[r2SCAN] Al₃₁SiO₄₈ (space group R3): ΔH_f = -3.23 eV/atom
[r2SCAN] Ba(BF4)2 (space group Pnn2): ΔH_f = -3.44 eV/atom
[PBEsol] Ca₂PbTiO₆ (calcium lead titanium oxide) (space group Pmn2₁): ΔH_f = -2.50 eV/atom
[r2SCAN] BeZn₂P₂ (beryllium zinc phosphide) (space group P4₂/nmc): ΔH_f = -0.26 eV/atom